HSE06 gives LiTlNpSe₃ in Cmcm a calculated direct gap Eg^dir of 1.90 eV. r2SCAN predicts that ordered Sr₀.₅Ca₀.₅MgAg₂ in R3̄m has an interband imaginary permittivity ε″ at 3 eV of 2.9 and an interband imaginary permittivity ε″ at 5 eV of 3.3. r2SCAN gives Bi₆GaO₁₂ in R3̄ a B of 103 GPa. r2SCAN gives HfFeAl in Amm2 a density of states at the Fermi energy of 0.56 per eV per atom.